DFT results

| Crystal | Space group | Case | Method | Remark | Result |
|---|---|---|---|---|---|
| tetragonal LuPb2SbO6 | P4/mmm | - | DFT (r2SCAN) | doubtful | reciprocal of the direction-averaged inverse hole effective mass 0.863 m_0 |
| orthorhombic titanium platinum gallium boride (Ti3Pt3Ga2B) | Amm2 | - | PET-OMat-S (machine-learned potential) | - | enthalpy of formation -0.6 eV atom⁻¹ |
| monoclinic CSi4 | C2/m | - | DFT-LDA | - | DOS near E_F (about ±0.2 eV) 0.296 states/eV per atom |
| rhombohedral ordered In0.5Ga0.5As | R-3m | fixed InGaP2 cell | DFT (r2SCAN) | - | DOS near E_F (about ±0.2 eV) 0.483 states/eV per atom; mean carrier speed at the Fermi energy 7.984 10⁵ m/s |